We ran DFT (r2SCAN) on MgPt2P (Pnma) and found that its electrons per atom (filled shells, Pt 5d) is 9.0, its band centre from the Fermi level (filled shells, Pt 5d) is -3.87 eV, its electrons per atom (filled shells, P 3p) is 3.8 and its band centre from the Fermi level (filled shells, P 3p) is -5.50 eV.

We ran DFT (r2SCAN) on BPd2Pt (No. 59) and found that its mean Bader basin volume (Pd) is 14.9 Å³, its mean Bader basin volume (Pt) is 17.2 Å³ and its mean Bader basin volume (B) is 6.1 Å³.

When Ru3V5 (No. 65) is calculated with DFT (r2SCAN), the volume is 13.2 Å³ per atom.

When BInLa2Pt6 (No. 166) is calculated with DFT (r2SCAN), the interband ε2 (3 eV) is 13 and the interband ε2 (5 eV) is 8.7.